Computed values

Zn3Ga2Al (P63/mmc) by DFT-r2SCAN -> bandwidth of hyperbolic dispersion 0.00 eV, average interband contribution to Im(ε) in the 800–2500 nm range 119
natrotantite (Na$_2$Ta$_4$O$_{11}$) by DFT-r2SCAN -> CBM effective mass 1.90 m₀